Calculated properties

| Formula | Symmetry | Theory | Contrast of the reticle's dense line/space pattern [%] | two-pitch best-focus delta of the mask [nm] |
|---|---|---|---|---|
| MgPtBi | F-43m | Meep, on r2SCAN+rVV10 | 95.7 | 6.4 |